[PBEsol] Ga₆P₂As₃Sb (space group P-4m2), +3% (001) biaxial strain, out-of-plane dimension fixed: energy difference ΔE with respect to the unstrained lattice = 19.08 meV atom⁻¹, average in-plane stress (tensile positive) = 4.202 GPa